DFT results

Q: What does r²SCAN+D3(BJ) give for C$_{5}$FeO$_{5}$ in C2/c (at p = 2 GPa) (remark: doubtful)?
A: The electron effective mass is 3.51 electron masses.

Task: estimate the rSCAN result for CuGaSiTe$_{4}$ in I$\bar{4}$.
Answer: electron effective mass 0.39 electron masses

Q: What does r²SCAN+D3(BJ) give for CH$_{7}$Ga$_{3}$O in P$\bar{1}$ (biaxial ε$_{∥}$ = -2.4%, (010) plane) (remark: doubtful)?
A: The electron effective mass is 3.54 electron masses.

Task: estimate the PBEsol+SOC result for Cs$_{2}$NpI$_{6}$ in Fm$\bar{3}$m (remark: doubtful).
Answer: electron effective mass 5.62 electron masses